Formula  Case  Functional  Remark  net Mo GPC at 100 °C [atoms/nm²]
MoCl₅/B₂H₆ thermal ALD process for Mo on Mo(321)  doses: 10 Pa for 2 s then 100 Pa for 10 s, with 5 s purges  a mean-field microkinetic model on rev-vdW-DF2 (worse than guessing on published processes)  this model missed its lab check; every site acts as a step edge in the model; saturation is unsure, as dense layers rebuild the surface; no growth of Mo, with solid MoB favoured; that may be false, as this functional puts deposition too far uphill  0.00